## GeSc2Te4 (space group R3m, rhombohedral)
LDA results
formation energy: -0.9 eV/atom

## LaLiSe8W2 (space group I-4, tetragonal)
PBE results
remark: doubtful: it includes the strain energy of another functional's geometry
formation energy: -0.6 eV/atom

## In2GaAlO6 (space group P-6m2)
PBE results
formation energy: -2.0 eV/atom

## lanthanum niobate (LaNbO4) (space group P2/c, monoclinic)
PBE results
remark: doubtful: it includes the strain energy of another functional's geometry
formation energy: -3.1 eV/atom

## Cs3Nb2O9Ta (space group P4mm, tetragonal)
MACE-MPA-0+D3(BJ) (machine-learned potential) results
formation energy: -2.6 eV/atom

## ordered CdS0.5Se0.5 (space group R-3m, rhombohedral)
rev-vdW-DF2 results
formation energy: -0.6 eV/atom

## LaScO3 (space group P2/m)
PBEsol results
formation energy: -3.4 eV/atom

## Al4GaIn7N12 (space group P3m1, trigonal)
r²SCAN results
formation energy: -0.5 eV/atom